ReK₃Cl₂F₆ (C2/m) by r2SCAN => distance to the convex hull 58 meV atom⁻¹, E_coh per atom 3.97 eV atom⁻¹, ρ 3.39 g/cm^3, heat of formation with spin-orbit effects included -2.468 eV atom⁻¹
K2Zn3RuF12 (R-3m) by HSE06 => theoretical direct band gap 2.63 eV
MoVLiO₆ (Cm) by r2SCAN => number of 3d electrons per vanadium atom in filled states 2.9, V 3d-band center vs. VBM (occupied states) -2.81 eV, number of 4d electrons per molybdenum atom in filled states 3.3, Mo 4d-band center vs. VBM (occupied states) -4.17 eV, number of 2p electrons per oxygen atom in filled states 4.7, O 2p-band center vs. VBM (occupied states) -2.21 eV
C₁₂H₁₂I₃N₂Sb (P-1) by r²SCAN+rVV10 => electron DOS effective mass 3.3 mₑ, N_C (300 K) 1.5e+20 per cm³, energy separation between the two lowest conduction bands 0.03 eV, valence-band hole effective mass 4.2 mₑ, valence-band density-of-states effective mass 3.6 mₑ, effective DOS N_v (T = 300 K) 1.7e+20 per cm³
SrCaHf2O6 (Pmc21) by r2SCAN => theoretical energy band gap 4.91 eV
Rh₄CaSb₁₂ (Im-3) by r2SCAN => mean atoms-in-molecules (AIM) basin volume for Ca 15.8 Å^3, mean atoms-in-molecules (AIM) basin volume for Rh 19.6 Å^3, mean atoms-in-molecules (AIM) basin volume for Sb 26.6 Å^3
Fe₂Y₂B₂C (C2/m) by r2SCAN => number of 4d electrons per yttrium atom in filled states 2.0, number of 3d electrons per iron atom in filled states 6.8, normalized first moment of the occupied Fe 3d projected density of states about E_F -2.34 eV, number of 2p electrons per boron atom in filled states 2.5, normalized first moment of the occupied B 2p projected density of states about E_F -2.79 eV, number of 2p electrons per carbon atom in filled states 3.2
RhPd₂Ag₂O₆ (C2/m) by r2SCAN => number of 2p electrons per oxygen atom in filled states 4.9, normalized first moment of the occupied O 2p projected density of states about E_F -5.14 eV
Sc4Ni2RhCu (R-3m) by r2SCAN => CIELAB lightness 69, a* (CIELAB colour) 6, b* (CIELAB color) 8, CIELAB chroma C* 9
C₂H₄N₄O (P2₁/c) by r²SCAN+rVV10 => number of 2p electrons per nitrogen atom in filled states 3.3, N 2p-band center vs. VBM (occupied states) -4.71 eV
Mo₄W₅V₄ (C2/m) by r2SCAN => interband contribution to ε_2 at 0.5 eV 56, interband contribution to ε_2 at 0.75 eV 41, interband contribution to ε_2 at 1 eV 39, interband contribution to ε_2 at 1.25 eV 37, interband contribution to ε_2 at 1.5 eV 32, interband contribution to ε_2 at 2 eV 25
TiPdZn (Ama2) by r2SCAN => electronic DOS at the Fermi energy 0.42 per eV per atom
Ag₂CuMg₈ (C2/m) by r2SCAN => interband contribution to ε_2 at 0.5 eV 99, interband contribution to ε_2 at 0.75 eV 56, interband contribution to ε_2 at 1 eV 29, interband contribution to ε_2 at 1.25 eV 25, interband contribution to ε_2 at 1.5 eV 36, interband contribution to ε_2 at 2 eV 16
Mg2Pd8Sn (C2/m), 119Sn Mössbauer spectrum by r2SCAN => Sn IS vs. CaSnO₃ or SnO₂ 1.50 mm/s, Sn quadrupole splitting 0.55 mm/s, EFG V_zz (Sn) -6.16 ×10²¹ V/m², EFG asymmetry (Sn) 0.67
VNaIO₆ (P312) by HSE06 => theoretical direct band gap 2.89 eV, theoretical E_g (with SOC) 2.80 eV
Au₃Ag₈ (C2/m) by r2SCAN => average interband contribution to Im(ε) in the 800–2500 nm range 19
IrRhNiW (I-4m2) by r2SCAN => mean net atomic charge of W from Bader analysis 1.16 e, mean net atomic charge of Ni from Bader analysis 0.02 e, mean net atomic charge of Rh from Bader analysis -0.40 e, mean net atomic charge of Ir from Bader analysis -0.78 e
Nb₂Si (Pnma) by r2SCAN => CIELAB lightness 79, a* (CIELAB colour) 0.00, b* (CIELAB color) 3, CIELAB chroma C* 3
InZn₂La₃ (Cmmm) by r2SCAN => electronic DOS at the Fermi energy 1.16 per eV per atom
VGaSr₂O₆ (Fm-3m) by r2SCAN => energy spacing of the two uppermost valence bands 0.00 eV
Hf₅ScN₅ (C2/m) by r2SCAN (remark: metallic, and in good metals electrons carry most of the heat) => electronic thermal conductivity from the Wiedemann–Franz law at 300 K 21 W/(m·K), B/G 1.68, longitudinal speed of sound 5.96 km/s, transverse acoustic velocity 3.43 km/s, mean sound velocity v_m 3.81 km/s, Debye temperature T_D 488 K, minimum lattice thermal conductivity 1.3 W/(m·K)
RaVSeS2 (Amm2) by r²SCAN+rVV10 => saturation magnetic polarisation J_s 0.098 T, spin polarization at the Fermi level 93 %
Sr4Hf3IrO12 (P-1) by r2SCAN => theoretical energy band gap 0.00 eV
TlAsO₃ (P-31c) by r²SCAN+rVV10 => electron DOS effective mass 1.1 mₑ, N_C (300 K) 2.7e+19 per cm³, energy separation between the two lowest conduction bands 0.04 eV, valence-band hole effective mass 0.52 mₑ, valence-band density-of-states effective mass 0.60 mₑ, effective DOS N_v (T = 300 K) 1.2e+19 per cm³
AuGdBaS₃ (Cmcm) by r2SCAN => m_e* 1.20 mₑ
AlMn₃Sc₂ (C2) by r2SCAN => shortest Mn–Mn distance 2.57 Å, first-neighbor distance r(Mn–Al) 2.65 Å, first-neighbor distance r(Sc–Al) 3.02 Å
CsCl₄F (C2/m) by r²SCAN+rVV10 shifted to the HSE06 gap => refractive index n_b at 589 nm 1.47, refractive index at 589 nm at 37° to the c axis 1.48, index of refraction at 589 nm along a principal axis tilted 42° from a 2.32
K3NaRu2O8 (C2/c) by r2SCAN => V/N 16.5 Å^3/atom
Ni₄MgNdH₇ (F-43m) by r2SCAN => unscreened Drude plasma energy 1.91 eV, solar absorptance at zero transmittance 57 %, T_lum (film thickness 10 nm) 48 %, average interband contribution to Im(ε) in the 800–2500 nm range 18
12H-Ru₂Cr₂Ba₆Na₂O₁₇ by r2SCAN => EFG V_zz (Na) -0.51 ×10²¹ V/m², EFG asymmetry (Na) 0.06, modulus of the sodium nuclear quadrupole coupling e²Qq/h 1.28 MHz, highest nuclear quadrupole resonance frequency of sodium 0.642 MHz, EFG V_zz (Cr) 9.63 ×10²¹ V/m², EFG asymmetry (Cr) 0.12
AgAsSe (P2₁) by r2SCAN => mean net atomic charge of Ag from Bader analysis 0.31 e, mean net atomic charge of As from Bader analysis 0.18 e, mean net atomic charge of Se from Bader analysis -0.49 e
InPbRbTe₃ (Cmcm) by r²SCAN+rVV10 => V/N 37.5 Å^3/atom